Computed values

* amorphous oxide of In and Zn in the atomic ratio 5:1, O atom (bonded to 2 In and 1 Zn; 2.98 Å from the defect) at interstitial H (charge +1; as a hydroxyl; nearest metals In at 2.5 Å, In at 2.6 Å, In at 2.7 Å, In at 2.8 Å and In at 3.2 Å): r²SCAN (remark: such values missed their lab check; a learned potential made the glass) NQCC C_Q for ¹⁷O 6.33 MHz, EFG asymmetry parameter η 0.18